Computed values

## Ge₂Ta [P6₂22, hexagonal]
SevenNet-0 (machine-learned potential) results
formation energy: -0.26 eV atom⁻¹

## TiMo3 [P21/m]
r2SCAN meta-GGA results
formation energy: -0.14 eV atom⁻¹

## Hf₄In₅Mg [P4/mmm, tetragonal]
HSE06 hybrid DFT results
remark: doubtful: it includes the strain energy of another functional's geometry
formation energy: -0.20 eV atom⁻¹

## Cs₂SbTl [Imm2, orthorhombic]
PET-OMAD-S+D3(BJ) (machine-learned potential) results
remark: doubtful: it relaxed to a cell whose proportions differ from the given one's by over 8%
formation energy: -0.38 eV atom⁻¹

## CoPdP [P4/nmm]
TM results
remark: doubtful: it includes the strain energy of another functional's geometry
formation energy: -0.64 eV atom⁻¹

## Al₂SSeTe [Cc, monoclinic]
DFT-LDA results
formation energy: -0.84 eV atom⁻¹

## monoclinic O₃W [P2₁/c, monoclinic]
DFT-LDA results
remark: doubtful: it includes the strain energy of another functional's geometry
formation energy: -2.48 eV atom⁻¹
observed: formation enthalpy -842.7 kJ/mol, or -2.184 eV/atom (monoclinic, 298 K)

## Cu₂Fe₄HfZr₃ [P1, triclinic]
DFT (PBEsol) results
formation energy: -0.13 eV atom⁻¹

## NO₃Sr₂Ta [Cmcm, orthorhombic]
SCAN results
remark: doubtful: it includes the strain energy of another functional's geometry
formation energy: -2.83 eV atom⁻¹

## GeNb₅ [Cmmm, orthorhombic]
DFT-LDA results
remark: doubtful: it includes the strain energy of another functional's geometry
formation energy: -0.16 eV atom⁻¹

## BSb₂Ti₂Zr₄ [Amm2, orthorhombic]
TM results
remark: doubtful: it includes the strain energy of another functional's geometry
formation energy: -0.72 eV atom⁻¹

## AuMnZn₆ [P4/mmm, tetragonal]
SevenNet-0 (machine-learned potential) results
remark: doubtful: it relaxed to a cell whose proportions differ from the given one's by over 8%
formation energy: -0.09 eV atom⁻¹

## Ag₂Ba [P6/mmm, hexagonal]
PET-MAD-S 1.6 (machine-learned potential) results
formation energy: -0.29 eV atom⁻¹

## Fe₄Mn₃ [R3m, rhombohedral]
MACE-MPA-0 (machine-learned potential) results
remark: not the ground state
formation energy: 0.04 eV atom⁻¹

## Br₂HfI₄Tl₂ [C2/m, monoclinic]
vdW-DF2 results
formation energy: -1.27 eV atom⁻¹

## IrTi [Cmcm, orthorhombic]
HSE06 hybrid DFT results
remark: doubtful: it includes the strain energy of another functional's geometry
formation energy: -1.04 eV atom⁻¹

## Ga₂Se₂Te [P1, triclinic]
OFR2 results
remark: doubtful: it includes the strain energy of another functional's geometry
formation energy: -0.52 eV atom⁻¹

## AuPtSn₄ [P4/mmm, tetragonal]
DFT (PBEsol) results
formation energy: -0.31 eV atom⁻¹

## NSc₂Sn [P6₃/mmc, hexagonal]
DFT-LDA results
remark: doubtful: it includes the strain energy of another functional's geometry
formation energy: -1.58 eV atom⁻¹

## F₉Ga₂Sc [P3̄m1, trigonal]
DFT-LDA results
remark: doubtful: it includes the strain energy of another functional's geometry
formation energy: -3.24 eV atom⁻¹

## Bi₂Ge₂S₅ [P3̄m1, trigonal]
HSE06 hybrid DFT results
remark: doubtful: it includes the strain energy of another functional's geometry
formation energy: -0.23 eV atom⁻¹

## L21 Au₂InTh
rev-vdW-DF2 results
remark: doubtful: it includes the strain energy of another functional's geometry
formation energy: -0.67 eV atom⁻¹

## Co₃Mo₄ [P6/mmm, hexagonal]
DFT (PBEsol) results
formation energy: -0.02 eV atom⁻¹

## Ga₂SnTe [I4̄2d, tetragonal]
r²SCAN+SOC results
remark: doubtful: it includes the strain energy of another functional's geometry
formation energy: -0.18 eV atom⁻¹